| crystal | symmetry | system | functional | remark | result |
|---|---|---|---|---|---|
| TS4 of Si-O bond breaking in SiF3-OSi(OH)3 (SiO2 cluster model) by H2O in water | - | 1 further explicit water, in pure water, associative path; at this point: Si-O breaks | ωB97M-V/SMD//B3LYP-D4 | - | WBI of the Si–O bond to the leaving group 0.29; partial charge on the central Si from IAO population analysis 2.05 e; leaving-oxygen IAO charge -0.86 e |
| single Co adatom on Cu(100) with Pd in a quarter of its top layer | - | - | r2SCAN+rVV10 | not checked against measurements; the added element's arrangement is assumed | lowest hopping diffusion barrier 0.643 eV; energy barrier for the exchange mechanism with a surface atom 0.916 eV |
| aqueous Si-Si cleavage reaction between HF and the SiF3-SiH2SiH3 cluster model of silicon | - | explicit solvation by 3 further H2O, 1 mol dm⁻³ etchant, by an associative mechanism | LC-ωPBE-D3(BJ)/SMD//B3LYP-D4 | this method missed its lab check; B3LYP-D4 and ωB97M-V disagree, so the saddle may be misplaced | effective activation Gibbs energy at 25 °C (maximum rise above the lowest preceding minimum, reactants included) 111.9 kJ mol⁻¹; log10 of the Eyring rate constant per bond (s⁻¹) at 25 °C and 1 M etchant -6.8 |
| the gas-phase protolysis RuCl4 + HBr → RuBrCl3 + HCl | - | - | PBE0-D3(BJ)//ωB97X-D3(BJ) | the same calculation in ωB97M-V missed its lab check on transition metals' reaction enthalpies; a ground state's spin is unsure | heat of reaction ΔH at 298 K -20.5 kJ mol⁻¹ |
| Al cluster of 5 atoms on β-Si3N4(10-10) carrying 4.5 NH2/nm² and 4.5 NH/nm² | - | adsorption only, no surface reaction | rev-vdW-DF2 | the same calculation in r2SCAN+rVV10 missed its lab check; the flat form isn't level | flat-lying to heaped or upright conversion energy -0.44 eV |
| gas-phase dissociative ionization e⁻ + HfBr(NMe2)3 → HfBr(NMe2)2 + NMe2⁺ (rearranged) + 2 e⁻ | - | - | r2SCAN-D4//ωB97X-D3(BJ) | not checked against measurements | thermodynamic threshold (T = 0 K) 9.98 eV |
| tungsten | Pm-3n, cubic | C bound to a monovacancy, most stable of the nonequivalent W vacancy sites, C neighboring 6 W | RPBE on rescaled r2SCAN geometries | not checked against measurements | interstitial C–vacancy binding energy without zero-point correction (positive = attractive) 1.70 eV; trapping energy of interstitial carbon at the vacancy (positive if trapping is favourable, including r2SCAN zero-point energy) 1.73 eV |
| rhombohedral LaAlO3 | R-3c | Hf on Al's site next to Si on Al's site, charge +2, atom: Si with 6 O at 1.78 to 1.82 Å, part of the defect | r2SCAN ΔSCF | such values missed their lab check; the frozen core may make Si's shifts 10 to 20% too large | Si 2p core-level binding energy shift relative to substitutional Si on the Al site in charge state +1 0.08 eV; initial-state contribution to the Si 2p core-level shift relative to substitutional Si on the Al site in charge state +1 0.06 eV; final-state contribution to the Si 2p core-level shift relative to Si on the Al site in charge state +1 0.02 eV |
| reaction SiH3N(CH3)2* → SiH2N(CH3)2* + H* on Si-terminated PtSi(011) (axes b < a < c) precovered with 3.8 PF3 per nm² | - | slab area 1.58 × 10⁻¹⁴ cm² per cell | RPBE//rev-vdW-DF2 | counts from the reactant's rearranged layer; any barrier to entering the layer is left out | ETS relative to the gas-phase reactant 1.22 eV |
| amorphous InGaZnO4 | - | reaction In-O + HF → In-F + H-O of one molecule with one In-O bond, at one 2.2 Å bond picked for a low transition state, with the attacked In bonded to 5 O, and the leaving O to 2 Zn and 2 In at angles of 103°, 104° and 105° to the bond | r2SCAN+rVV10 | a learned potential made the glass | calculated HOMO–LUMO gap at Γ of the initial molecule-free cell 1.32 eV |
| amorphous mixed oxide of indium, gallium and zinc in the atomic proportions 1:2:1 | - | O atom (bonded to 3 In and 1 Ga; 3.71 Å from the defect) at an O vacancy with one H 3.9 Å away (charge -1; as H on metal; the missing O was bonded to 1 In and 2 Ga; the metals nearest to the vacant site are In at 1.4 Å, Ga at 1.7 Å, Zn at 2.2 Å, Ga at 2.8 Å and Zn at 3.6 Å) | r2SCAN | not checked against measurements; a learned potential made the glass; metals trap two of the electrons, and in HSE06 such forms are almost never as stable as charge +1; without the cell's charged background, about 0.2 eV higher per unit of positive charge; with the core hole its sign may differ | initial-state O 1s binding energy relative to the average for oxygen in the defect-free film -0.13 eV; O 1s binding energy shift without final-state effects, relative to the same atom in the absence of the defect 0.14 eV |
| amorphous mixed oxide of indium, gallium and zinc in the atomic proportions 2:1:3 | - | Zn atom (bonded to 4 O at 1.92 to 2.06 Å), quenched structure 3, no defects | LAK on r2SCAN geometries | such values missed their lab check; a learned potential made the glass | nuclear quadrupole coupling constant C_Q of ⁶⁷Zn 12.8 MHz |
| non-crystalline Ga-Zn oxide of metal composition Ga:Zn = 1:2 | - | O atom (bonded to 1 Ga and 3 Zn at 1.87 to 2.13 Å) (the lower in coupling of 2 such), quenched structure 7, no defects | r2SCAN with semicore states | such values missed their lab check; a learned potential made the glass | ¹⁷O QCC (C_Q) -3.16 MHz |
| θ-alumina | - | Mg(Al) center, charge +1, spin 1, on the Al site with 6 O at a mean 1.93 Å, about Cs symmetry, nucleus: Al with 4 O at 1.73 to 1.83 Å, 1.83 Å from the atom with the most spin, mean of 2 alike | DD-PBE0 on HSE06 geometries | - | ²⁷Al quadrupolar coupling constant 10.7 MHz; Voronoi spin population of the atom -0.003 electrons |
| hydroxylated (0001) slab of hexagonal La2O3 (OH coverage: 10.0 nm⁻²) | - | adsorbed product of the step O-Ta(NtBu)(NEt2)2* + H2O → O-Ta(NtBu)(NEt2)(OH)* + HNEt2 (earlier: Ta(NtBu)(NEt2)3 binds at O-H and loses NEt2 as HNEt2), surface concentration Γ = 0.83 nm⁻² | r2SCAN on r2SCAN+rVV10 geometries | one of several forms of this termination; the surface is metastable, as it has a lower form; the product may have lower forms | E_vac(with adsorbate) − E_vac(without adsorbate) 0.50 eV |
| rutile SnO2 | P42/mnm | Cr on Sn's site, charge -1, spin 3/2, about D2h symmetry, nucleus: Cr with 6 O at 2.02 to 2.03 Å, part of the defect and with the most spin | DD-PBE0 on HSE06 geometries | - | Voronoi spin population of the atom 2.874 electrons |
| elementary step SiHCl3* → SiCl3* + H* on NiSi(111) (Ni/Si termination) precovered with 1.9 ethylcyclopentadienyl (EtCp) per nm² | - | slab area 1.54 × 10⁻¹⁴ cm² per cell | RPBE//rev-vdW-DF2 | any barrier to entering the layer is left out; the saddle is mainly another motion than the bond's breaking | ETS relative to the gas-phase reactant 0.67 eV |
| Cl2 on a fluorinated bixbyite Y2O3(111) slab with 3.1 F in bridging sites per nm² | - | coverage 0.52 × 10¹⁴ cm⁻², molecular state | RPBE-D3//r2SCAN+rVV10 | not checked against measurements; partly dissociated, with a bond stretched by over 18%; at best metastable, as a reacted form is lower in r2SCAN+rVV10 | E_slab+ads − E_slab − E_ads,free -0.50 eV |
| HfZrO4 | Pc | Mg on Hf's site next to interstitial H, net spin 1 μB at charge -2 and 0 μB at charge -3 | HSE06 | one charge is never the lowest (negative U); the pair isn't bound at some charges; one vibration describes it poorly; the host also self-traps holes; such values missed their lab check | emission linewidth at 0 K for hole capture by the -3 charge state 0.50 eV |
| a shorted capacitor of wurtzite Al0.67Sc0.33N (0001) on Ti-ended TiN(111) and under W(110) | - | 8 cation planes thick, ordered alloy with zigzag chains of the rarer cation, rock-salt TiN and bcc W strained to fit the film, abrupt single-domain model, polarized away from the top interface | PBEsol on r2SCAN+rVV10 geometries | not checked against measurements; the bottom electrode is strained by up to 5.6% | electric field in the film perpendicular to the interfaces (positive in the polarisation direction) 4.0 MV/cm |
| LaCl3(10-10) surface | - | reaction La(dmae)2* + Cl* → La vacancy + LaCl(dmae)2(g) (dmae = 2-dimethylaminoethoxide) at a top La atom (originally bonded to 8 Cl), periodic surface cell, 1.96 nm² in area | ωB97M-V//r2SCAN+rVV10 | not checked against measurements | desorption energy (E_des) of the etch product 5.71 eV |
| amorphous In-Ga-Zn oxide (In:Ga:Zn = 1:3:2) | - | O atom (bonded to 2 Ga and 1 Zn; 3.42 Å from the defect) at an O vacancy with one H 2.2 Å away (charge -1; as H on metal; the missing O was bonded to 3 Ga; the metals nearest to the vacant site are Ga at 1.6 Å, Ga at 1.6 Å, Ga at 2.5 Å, Ga at 3.2 Å and Ga at 3.3 Å) | LAK on r2SCAN geometries | such values missed their lab check; a learned potential made the glass; metals trap two of the electrons, and in HSE06 such forms are almost never as stable as charge +1 | ¹⁷O QCC (C_Q) 3.62 MHz |
| freestanding HfO2 membrane with (-111) faces and 6 cation layers, derived from the monoclinic P21/c polymorph | - | with 2 H2O taken up on each face, doped with 1 Ti for Hf per 44 Å² cell, dopants in the middle layers | r2SCAN on r2SCAN+rVV10 geometries | not checked against measurements | energy of solution of rutile TiO2 with formation of monoclinic HfO2 0.317 eV per Ti |
| amorphous In-Zn oxide (In:Zn = 1:2) | - | H atom (of a hydroxyl; nearest O at 0.970 and 2.24 Å; its O has In at 2.17 Å (which has 5 O), In at 2.33 Å (6 O), In at 2.34 Å (5 O)) at interstitial H (charge +1; as a hydroxyl; nearest metals In at 2.5 Å, In at 2.5 Å, In at 2.6 Å, In at 2.7 Å and In at 3.5 Å) | HSE06 on r2SCAN geometries | such values missed their lab check, which had only other elements; a learned potential made the glass; includes a lasting rearrangement of the glass | ²H QCC (C_Q) 0.289 MHz; quadrupolar asymmetry parameter ηQ 0.01 |